| crystal | space group | case | theory | remark | net magnetization [μB per atom] |
|---|---|---|---|---|---|
| monoclinic wolframite-type CuWO4 | P2/c | (001) surface, 5.0 Å film | AM05 | not the ground state; doubtful: the smearing may have much effect on the result | 0.00 |
| CuMnBiSe3 | P21/m | - | PBEsol | not the ground state | 0.81 |
| TiHg | P4/mmm | - | HSE06 | doubtful | 0.58 |
| Co2AgAl | P3m1 | (11-20) surface, 4.0 Å film | PBEsol | - | 0.85 |
| Sr4CrMoO8 | Cmmm | - | v2-sregTM | - | 0.25 |
| MnFeSi | P-62m | (10-10) facet, 16.4 Å slab | HSE06 | - | 1.83 |
| SrRuNiO6 | P312 | (11-20) facet, 10.0 Å slab | r2SCAN | - | 0.22 |
| Ir2Ni | Pnma | (001) facet, 3.9 Å slab | LDA | - | 0.40 |